DFT results

## Ta2VN3 [P-62c, no. 190]
PET-OMat-S (machine-learned potential) results
second-order elastic constant C44: 168.1 GPa
Voigt-Reuss-Hill Poisson ratio ν_VRH: 0.278
longitudinal acoustic velocity (polycrystalline average): 6.646 km s⁻¹
transverse sound velocity v_t of the polycrystalline aggregate: 3.688 km s⁻¹
Debye temperature derived from elastic moduli: 552.2 K